Compound & Space group & Method & Elastic Debye temperature [K] \\
\hline
Al7NiCu2Ru4 & C2/m, no. 12 & GGA-PBEsol & 482.6 \\
ScCdPS & R3m, no. 160 & r2SCAN meta-GGA & 227.6 \\